Computed values

According to LDA, antipolar orthorhombic (Pbca) ZrO2 with Sc on 6.25% of cation sites, compensating vacancies on 1.56% and uncompensated vacancies on 3.12% of O sites (cell and ions relaxed to zero stress, single Zr30Sc2O61 SQS cell) (remark: not checked against measurements) has a shortest lattice parameter of the pseudocubic cell of 4.985 Å, an intermediate pseudocubic lattice constant of 5.018 Å and a max(a_pc, b_pc, c_pc) of 5.197 Å. At the HSE06 level, the Ta_Hf–Si_Hf center in HfZrO4 (Pc) (polar orthorhombic phase, Hf and Zr in alternate (001) planes, charge 0, spin 1/2, about C1 symmetry, nucleus: Ta with 7 O at 1.95 to 2.39 Å, part of the defect and with the most spin) (remark: transition-metal guests' couplings missed their lab check; this charge is never the stable one; the orbital term is left out, and may be large; the isotropic part lacks core polarization; in a test radical the isotropic part was over 25% off the all-electron value) shows an A_dip(¹⁸¹Ta) (A∥ = A_iso + 2A_dip) of -74.2 MHz. At the HSE06 level, Pb_Sc in ScAl7N8 (Cm) (chemically ordered alloy, elemental reservoirs (Δμ_i = 0 for all species)) (remark: a hybrid suits this metal reservoir poorly; not checked against measurements) shows an energy of defect formation with the Fermi level at the gap centre of 6.29 eV, a most stable charge state with the Fermi level at midgap of 1 e, a charge-state +1 formation energy (E_F at the VB maximum) of 3.62 eV, a charge-state 0 formation energy (E_F at the VB maximum) of 7.39 eV and a charge-state -1 formation energy (E_F at the VB maximum) of 11.18 eV. At the HSE06//r2SCAN+rVV10 level, Ge(110), with one H on each top Ge atom, after adsorbing 8.8 O per nm² (1.36 nm² cell) (remark: r2SCAN+rVV10 missed its lab check on level shifts) shows a valence band edge of the top half of the slab, referenced to the vacuum level of -6.09 eV and a vacuum-referenced CBM projected on the upper half of the slab of -4.70 eV. According to harmonic transition-state theory on RPBE//rev-vdW-DF2, the reaction Ru(C2H5)Cp(CO)2* → Ru(C2H5)Cp(CO)* + CO* on Ru(10-15) precovered with 1.8 (Cp) per nm² (periodic surface cell of 1.69 square nanometres) (remark: may be too fast, as any rise to the separated fragments isn't counted) has a log10 of the rate constant of the forward reaction in s⁻¹ at 200 °C of 11.8, a log10 of the rate constant of the forward reaction in s⁻¹ at 300 °C of 11.9, a log10 of the rate constant of the forward reaction in s⁻¹ at 400 °C of 12.0 and a base-10 logarithm of the reaction probability per incident gas molecule at 300 °C, if not blocked by the layer of -2.5. According to RPBE//rev-vdW-DF2, CH3(ads) → CH2(ads) + H(ads) on Al3Ti(110) (Al termination, C precoverage 12.1 nm⁻²) (periodic surface cell of 1.4 square nanometres) (remark: the surface itself rearranges; the layer rearranges into a lower form than its reference; the layer has a lower arrangement that the search missed; counts from the reactant's rearranged layer; the search may have missed a lower arrangement of the layer; may include a further rebuilding of the surface) has an activation barrier relative to the adsorbed reactant of 1.23 eV. According to CCSD(T)//ωB97X-D3(BJ), gaseous Se(tBu)2 (name: bis(tert-butyl)selenium) (remark: not checked against measurements; the ion is at best metastable) has an adiabatic electron affinity (optimised anion fragmented but still loosely held together) of -0.23 eV and a VDE (anion optimizes to a loose complex of fragments) of 2.16 eV. At the LDA level, zb-Al0.67Sc0.33N:Mg,Hf with Mg on 4.17% and Hf on 4.17% of cation sites (cell and ions relaxed to zero stress, single Al28Sc16Hf2Mg2N48 SQS cell) (remark: not checked against measurements) shows an energy difference from the wurtzite phase, E − E_wurtzite of 122.2 meV per formula unit. According to binary-encounter-Bethe (BEB) theory on G0W0 levels//ωB97X-D3(BJ), gaseous SbH2(OEt) (name: ethoxodihydridoantimony) (remark: not checked against measurements) has an electron-impact TICS at 10 eV of 0.0146 Å², an electron-impact TICS at 12 eV of 0.637 Å², an electron-impact TICS at 15 eV of 2.21 Å², an electron-impact TICS at 20 eV of 5.23 Å², an electron-impact TICS at 30 eV of 9.44 Å² and an electron-impact TICS at 50 eV of 12.6 Å². At the HSE06 ΔSCF on r2SCAN+rVV10 geometries level, a C atom (bonded to 3 H and C; one of 8 alike) of intact adsorbed Zr(OiPr)4 on (101) surface of α-cristobalite SiO2 with a single-silanol density of 4.9 nm⁻² (surface coverage 0.61 nm⁻²) (remark: not checked against measurements; at best metastable, as a reacted form is lower) shows a core-level C 1s binding-energy shift (relative to C bonded to 3 H and C in gaseous Zr(OiPr)4) of -0.16 eV. According to r2SCAN+rVV10, H-terminated Si(100)-(2×1), one H per dimer atom, with 2.5 HF per nm² adsorbed (in-plane supercell area: 1.18 nm2) (remark: a rebuilt layer, which a real surface needn't reach) has a ⟨q_Bader⟩ before modification, lifted surface Si bonded to 3 added F of 0.68 e, a ⟨q_Bader⟩ after modification, lifted surface Si bonded to 3 added F of 2.09 e, a pre-modification mean bond distance of intact back bonds to Si for lifted surface Si coordinated by 3 added F of 2.408 Å and a post-modification mean bond distance of intact back bonds to Si for lifted surface Si coordinated by 3 added F of 2.326 Å. At the r2SCAN+rVV10 level, the reaction B-N + H2S → B-SH + H-N of one molecule with one B-N bond in sp²-bonded a-BN (at the transition state for one representative 1.51 Å B–N bond, attacked B coordinated by 3 N, leaving N by 3 B at 102° and 125° to that bond) (remark: the glass is a bond-switching model; the highest of 3 saddles; a higher saddle may lie on the way) shows a distance between the attacked B and the leaving N of 2.03 Å, a distance of the molecule's sulfur atom from the attacked boron atom of 1.99 Å, a distance between the attacking molecule's sulfur and the transferring hydrogen of 2.90 Å and a r(leaving N···transferred H) of 1.04 Å. According to HSE06, Ga on Si's site next to Mg on Si's site in 4H-SiC (P63mc) (4H polytype, charge -1, spin 1, on the hexagonal site of Si and the quasi-cubic site of Si, about C1 symmetry, nucleus: Ga with 4 C at 1.98 to 1.99 Å, part of the defect, 1.98 Å from the atom with the most spin) (remark: the ground state is unsure) has a ⁶⁹Ga quadrupolar coupling constant C_Q of 8.02 MHz, a η_Q of 0.70, a Voronoi atomic spin population ρ of 0.003 electrons, a spin-up minus spin-down s occupation in the atom's PAW sphere of -0.005 electrons, a net p-electron spin within the atom's projector augmented-wave sphere of -0.002 electrons and an integrated d spin density inside the atomic PAW sphere of 0.014 electrons. At the PBEsol level, Hf0.5Zr0.5O2, tetragonal, S.G. P42/nmc, N on 3.12% of anion sites, compensating O vacancies on 1.56% of O sites (in-plane cell vectors of the polar phase's (001) plane scaled by 0% biaxial strain, own orientation of lowest energy, one special quasi-random Hf16Zr16O61N2 cell) (remark: the same calculation in r2SCAN+rVV10 missed its lab check) shows a total energy relative to the ferroelectric orthorhombic (Pca2_1) film of 35.5 meV per formula unit. According to RPBE//rev-vdW-DF2, HCHO on the Al/Cu-terminated (101) facet of the θ phase of CuAl2 (remark: the same calculation in rev-vdW-DF2 missed its lab check on binding energies) has a harmonic-oscillator adsorption free energy at 10 Pa, 200 °C of 0.40 eV, a harmonic-oscillator adsorption free energy at 10 Pa, 300 °C of 0.66 eV and a harmonic-oscillator adsorption free energy at 10 Pa, 400 °C of 0.92 eV. According to ωB97M-V//r2SCAN+rVV10, the etch step CH3F(g) → CH3 (on 1 O) + F (on 2 Sr), with the surface's Ti-O parted (CH3F breaking its C-F bond) on adsorbate-free, SrO-terminated (001) slab of tetragonal SrTiO3 (in-plane supercell area: 1.21 nm2) (remark: not checked against measurements) has an activation energy from the adsorbed state of 2.18 eV, a transition state energy with respect to the separated reactants of 1.74 eV and a reverse reaction barrier of 3.42 eV. According to r2SCAN molecular dynamics, one impact of a neutral 50 eV Ar atom on reconstructed a-Al2O3 surface with F (impinging along the normal, 0.1 Å off the middle of the widest gap between top atoms, lateral distances 0.39 Å to Al sitting 1.4 Å below the top and 1.55 Å to O sitting 0.9 Å below the top, 0 K slab, depths referenced to the host's top atom (positive below, negative above)) (remark: one trajectory, not a mean; a learned potential made the glass) has a total kinetic energy of the slab atoms after 228 fs of 10.64 eV. According to RPBE, Ni migration by the vacancy mechanism in theta-TaN (P-6m2) (path: the lowest for long-range travel within one plane, on Ta's site, paired with a vacancy of Ta) (remark: a rival form or path lies close; not checked against measurements) has a lowest principal value of the migration dipole tensor, P_saddle − ⟨P_ground⟩ with the ground state averaged over its orientations (positive when it dilates the lattice) of -7.5 eV, a second-largest eigenvalue of the migration dipole tensor P_sad − ⟨P_gs⟩, ground state averaged over its orientations, positive sign for dilation of 1.8 eV and a highest principal value of the activation elastic dipole tensor (saddle point minus orientation-averaged ground state, positive for expansion) of 13.8 eV. According to r²SCAN, the V_Ga–Si_Ga center in hexagonal GaN (charge 0, C1 symmetry, atom: the defect's Si, with 4 N as neighbours) (remark: the ground state's spin is unsure) has a largest principal self-force constant with all other atoms frozen of 38.2 eV/Å², a middle eigenvalue of the on-site force-constant matrix with all other atoms held fixed of 27.5 eV/Å² and a smallest eigenvalue of the on-site force-constant matrix with all other atoms held fixed of 26.1 eV/Å². According to r²SCAN, a near-interface Ga vacancy, Si3N4 on the polar faces of Al0.25Ga0.75N (5.8 Å into the Al0.25Ga0.75N from interface 1, the metal face, (0001), of Al0.25Ga0.75N against Si3N4, at a site bonded to 4 N, Fermi level at the VBM of Al0.25Ga0.75N, against α-Ga) (remark: one site in one model; the defect moves or rebonds away from this site; not checked against measurements) has a formation energy for a defect charge of +3 of 6.48 eV, a formation energy for a defect charge of +2 of 7.00 eV and a formation energy for a defect charge of +1 of 7.37 eV. At the r²SCAN level, the C_i–C_i center in cubic diamond (C) (charge 0, C1 symmetry, atom: the defect's C with the longer distance to its nearest C, with 4 C as neighbours) (remark: the defect has a further local mode, which wasn't calculated) shows an ω_E (stiffest axis, all other atoms clamped) of 1354 cm^-1, a ν̃_E (intermediate-stiffness axis, all other atoms fixed) of 1095 cm^-1 and an Einstein wavenumber along the softest principal axis (all other atoms fixed) of 770 cm^-1. At the transition-state theory on r2SCAN+rVV10 level, one S atom on a free-standing h-BN sheet, one layer thick, with a Stone–Wales bond-rotation defect (two-sided asymmetry of the relaxed defect, with one side defined as upper) (remark: not checked against measurements; bonds of the sheet break open; new bonds form within the sheet; leaves out a step that changes one of the sheet's bonds; the atom heals the defect; only between two bound sites, not for getting free; rough, by a factor of ten or more; no tunnelling) shows a log10 of the rate of crossing the barrier through the sheet in s⁻¹, from where it lands from above, 25 °C of -16.7, a log10 of the prefactor for crossing the barrier through the sheet in s⁻¹ (from where it lands from above, 25 °C) of 12.2, a log10 of the rate of crossing the barrier through the sheet in s⁻¹, from where it lands from above, 400 °C of -0.5 and a log10 of the prefactor for crossing the barrier through the sheet in s⁻¹ (from where it lands from above, 400 °C) of 12.3. At the r²SCAN level, an O atom (bonded to 1 In and 2 Ga; 2.70 Å from the defect) at an O vacancy with one H 3.9 Å away (charge -1; as H on metal; the missing O was bonded to 2 In and 1 Zn; the metals nearest to the vacant site are Ga at 1.1 Å, Zn at 1.8 Å, Zn at 2.0 Å, In at 3.3 Å and Zn at 3.4 Å) in amorphous indium gallium zinc oxide with an atomic ratio of In:Ga:Zn = 3:1:1 (remark: not checked against measurements; a learned potential made the glass; it may ionize in a larger cell; metals trap two of the electrons, and in HSE06 such forms are almost never as stable as charge +1; without the cell's charged background, about 0.2 eV higher per unit of positive charge; with the core hole its sign may differ) shows an initial-state oxygen 1s core-electron binding energy minus its mean value in the film without defects of -0.10 eV and an initial-state ΔBE(O 1s) vs. the same atom without the defect of -0.62 eV. According to HSE06 on r2SCAN geometries, an O atom (bonded to 2 In and 2 Zn at 1.97 to 2.17 Å) in amorphous In-Zn mixed oxide with a molar In-to-Zn ratio of 2:1 (no defects, quench #5) (remark: such values missed their lab check; a learned potential made the glass) has a ¹⁷O quadrupolar coupling constant C_Q of -1.05 MHz.